r2SCAN on HSE06 geometries gives an Al atom occupying an Y lattice site in cubic yttrium oxide (charge -1, spin 1/2, on the Y site with 6 O at a mean 2.28 Å, about C1 symmetry, nucleus: O with 1 Al at 1.85 Å and 3 Y at 2.42 to 2.47 Å, 2.47 Å from the atom with the most spin) (remark: in a test radical the isotropic part was over 25% off the all-electron value) an isotropic ¹⁷O hyperfine constant A_iso of -21.4 MHz and an anisotropic ¹⁷O hyperfine coupling constant b (A∥ = a + 2b) of -2.45 MHz.
HSE06 predicts that an Y atom occupying a Hf lattice site paired with an O-site vacancy in hafnon (hafnium silicate) (charge 0, spin 1/2, about Cs symmetry, nucleus: O with 1 Si at 1.62 Å and 2 Hf at 2.13 to 2.29 Å, 1.62 Å from the atom with the most spin, mean of 2 alike) (remark: this charge is never the stable one) has an isotropic ¹⁷O hyperfine constant A_iso of -31.5 MHz, an anisotropic ¹⁷O hyperfine coupling constant b (A∥ = a + 2b) of -9.75 MHz, a ¹⁷O quadrupole coupling constant of -3.07 MHz, a nuclear quadrupole coupling asymmetry η of 0.73, a net spin within the atom's Voronoi cell of 0.057 electrons and a N_s↑ − N_s↓ in the atom's PAW sphere of 0.004 electrons.
DD-PBE0 on HSE06 geometries gives a Mg atom occupying a Ga lattice site paired with a Sn atom occupying a Ga lattice site in monoclinic gallium oxide (charge +1, spin 1/2, on the Ga site with 6 O at a mean 2.00 Å and the Ga site with 6 O at a mean 2.00 Å, about C1 symmetry, nucleus: O with 3 Ga at 1.84 to 1.96 Å, 3.03 Å from the atom with the most spin) an isotropic ¹⁷O hyperfine constant A_iso of -4.10 MHz, an anisotropic ¹⁷O hyperfine coupling constant b (A∥ = a + 2b) of -3.92 MHz, a ¹⁷O quadrupole coupling constant of 4.73 MHz and a net spin within the atom's Voronoi cell of 0.020 electrons.
r2SCAN on HSE06 geometries predicts that Ge on Zr's site next to La on Zr's site in monoclinic ZrO2 (P21/c) (charge 0, spin 1/2, about C1 symmetry, nucleus: O with 3 Zr at 2.06 to 2.14 Å, 2.7 Å from the atom with the most spin) (remark: a lower, rearranged state exists; in a test radical the isotropic part was over 25% off the all-electron value) has an isotropic ¹⁷O hyperfine constant A_iso of -6.10 MHz and an anisotropic ¹⁷O hyperfine coupling constant b (A∥ = a + 2b) of -4.51 MHz.
r2SCAN on HSE06 geometries predicts that Al on Zr's site next to W on Hf's site in HfZrO4 (Pc) (polar orthorhombic phase, Hf and Zr in alternate (001) planes, charge -3, spin 1, about C1 symmetry, nucleus: O with 1 Hf at 2.03 Å, 1 Zr at 2.08 Å and 1 W at 2.10 Å, 2.1 Å from the atom with the most spin) (remark: in a test radical the isotropic part was over 25% off the all-electron value) has an isotropic ¹⁷O hyperfine constant A_iso of -1.04 MHz and an anisotropic ¹⁷O hyperfine coupling constant b (A∥ = a + 2b) of 2.05 MHz.
HSE06 predicts that Hf on Al's site next to La on Al's site in α-Al2O3 (R-3c) (charge +2, spin 1/2, about C1 symmetry, nucleus: O with 3 Al at 1.87 to 1.94 Å, 1 O at 2.08 Å and 1 La at 2.21 Å, 2.08 Å from the atom with the most spin) has an isotropic ¹⁷O hyperfine constant A_iso of -76.9 MHz, an anisotropic ¹⁷O hyperfine coupling constant b (A∥ = a + 2b) of -63.1 MHz, a ¹⁷O quadrupole coupling constant of -5.52 MHz, a nuclear quadrupole coupling asymmetry η of 0.32, a net spin within the atom's Voronoi cell of 0.366 electrons and a N_s↑ − N_s↓ in the atom's PAW sphere of 0.012 electrons.
r2SCAN on HSE06 geometries predicts that an Al atom occupying a Ge lattice site paired with a N atom occupying an O lattice site in α-quartz germanium dioxide (P3_121) (charge +1, spin 1/2, about C1 symmetry, nucleus: O with 2 Ge at 1.72 to 1.75 Å, 3.0 Å from the atom with the most spin) (remark: in a test radical the isotropic part was over 25% off the all-electron value) has an isotropic ¹⁷O hyperfine constant A_iso of -4.47 MHz and an anisotropic ¹⁷O hyperfine coupling constant b (A∥ = a + 2b) of -2.89 MHz.
PBEsol on HSE06 geometries predicts that a Nb atom occupying a Hf lattice site paired with N in an interstitial position in baddeleyite-type hafnium oxide (charge -1, spin 1/2, about C1 symmetry, nucleus: O with 3 Hf at 2.14 to 2.24 Å and 1 Nb at 2.23 Å, 2.23 Å from the atom with the most spin) (remark: this charge is never the stable one) has an isotropic ¹⁷O hyperfine constant A_iso of 0.47 MHz, an anisotropic ¹⁷O hyperfine coupling constant b (A∥ = a + 2b) of -4.36 MHz, a ¹⁷O quadrupole coupling constant of -1.00 MHz and a net spin within the atom's Voronoi cell of 0.044 electrons.
r2SCAN on HSE06 geometries gives N in an interstitial position in cubic indium oxide (charge +2, spin 1/2, about C1 symmetry, nucleus: O with 1 N at 1.34 Å and 2 In at 2.27 to 2.32 Å, 1.34 Å from the atom with the most spin) (remark: in a test radical the isotropic part was over 25% off the all-electron value) an isotropic ¹⁷O hyperfine constant A_iso of -26.1 MHz and an anisotropic ¹⁷O hyperfine coupling constant b (A∥ = a + 2b) of -27.6 MHz.
PBEsol on HSE06 geometries gives a Cu atom occupying a Zn lattice site paired with a Mg atom occupying a Zn lattice site in ZnO (zinc oxide) (charge 0, spin 1/2, about C1 symmetry, nucleus: O with 1 Cu at 1.89 Å and 3 Zn at 1.99 Å, 1.89 Å from the atom with the most spin) an isotropic ¹⁷O hyperfine constant A_iso of -29.1 MHz, an anisotropic ¹⁷O hyperfine coupling constant b (A∥ = a + 2b) of -22.6 MHz, a ¹⁷O quadrupole coupling constant of -2.48 MHz and a net spin within the atom's Voronoi cell of 0.139 electrons.
r2SCAN on HSE06 geometries predicts that a Co atom occupying a Ti lattice site in antiferrodistortive strontium titanate (charge -1, spin 2, about C1 symmetry, nucleus: O with 1 Ti at 1.87 Å, 1 Co at 2.02 Å and 2 Sr at 2.66 to 2.67 Å, 2.02 Å from the atom with the most spin) (remark: the ground state is unsure; some of the distortion may be the host's own; in a test radical the isotropic part was over 25% off the all-electron value) has an isotropic ¹⁷O hyperfine constant A_iso of -16.3 MHz and an anisotropic ¹⁷O hyperfine coupling constant b (A∥ = a + 2b) of -2.56 MHz.
HSE06 predicts that a Na atom occupying a Mg lattice site paired with H in an interstitial position in MgO (magnesium oxide) (charge -1, spin 1/2, about C3v symmetry, nucleus: O with 1 H at 1.95 Å, 5 Mg at 1.98 to 2.17 Å and 1 Na at 2.30 Å, 1.95 Å from the atom with the most spin, mean of 3 alike) (remark: this charge is never the stable one) has an isotropic ¹⁷O hyperfine constant A_iso of -80.5 MHz, an anisotropic ¹⁷O hyperfine coupling constant b (A∥ = a + 2b) of -18.2 MHz, a ¹⁷O quadrupole coupling constant of 1.25 MHz, a nuclear quadrupole coupling asymmetry η of 0.37, a net spin within the atom's Voronoi cell of 0.108 electrons and a N_s↑ − N_s↓ in the atom's PAW sphere of 0.010 electrons.
HSE06 gives a P atom occupying a Si lattice site paired with a S atom occupying an O lattice site in alpha-quartz silica (P3_221) (charge 0, spin 1/2, about C1 symmetry, nucleus: O with 1 P at 1.63 Å and 1 Si at 1.64 Å, 1.63 Å from the atom with the most spin) (remark: this charge is never the stable one) an isotropic ¹⁷O hyperfine constant A_iso of -90.2 MHz, an anisotropic ¹⁷O hyperfine coupling constant b (A∥ = a + 2b) of -25.9 MHz, a ¹⁷O quadrupole coupling constant of -6.00 MHz, a nuclear quadrupole coupling asymmetry η of 0.54, a net spin within the atom's Voronoi cell of 0.147 electrons and a N_s↑ − N_s↓ in the atom's PAW sphere of 0.010 electrons.
HSE06 predicts that a Cr atom occupying a Sn lattice site in rutile tin dioxide (charge -1, spin 3/2, about D2h symmetry, nucleus: O with 3 Sn at 2.06 to 2.07 Å, 4.27 Å from the atom with the most spin, mean of 8 alike) has an isotropic ¹⁷O hyperfine constant A_iso of -0.28 MHz, an anisotropic ¹⁷O hyperfine coupling constant b (A∥ = a + 2b) of -0.16 MHz, a ¹⁷O quadrupole coupling constant of 6.61 MHz, a nuclear quadrupole coupling asymmetry η of 0.08 and a net spin within the atom's Voronoi cell of 0.001 electrons.
r2SCAN on HSE06 geometries gives Ge on La's site next to Si on La's site in hexagonal La2O3 (P-3m1) (charge -1, spin 1/2, about C1 symmetry, nucleus: O with 1 Ge at 1.91 Å and 3 La at 2.42 to 2.50 Å, 1.91 Å from the atom with the most spin) (remark: this charge is never the stable one; in a test radical the isotropic part was over 25% off the all-electron value) an isotropic ¹⁷O hyperfine constant A_iso of -10.4 MHz and an anisotropic ¹⁷O hyperfine coupling constant b (A∥ = a + 2b) of -7.63 MHz.
DD-PBE0 on HSE06 geometries gives an Ir atom occupying a Ti lattice site in rutile titanium dioxide (charge +2, spin 3/2, about D2h symmetry, nucleus: O with 1 Ir at 1.90 Å and 2 Ti at 2.06 Å, 1.9 Å from the atom with the most spin, mean of 4 alike) an isotropic ¹⁷O hyperfine constant A_iso of -4.86 MHz, an anisotropic ¹⁷O hyperfine coupling constant b (A∥ = a + 2b) of 7.39 MHz, a ¹⁷O quadrupole coupling constant of -3.72 MHz and a net spin within the atom's Voronoi cell of 0.261 electrons.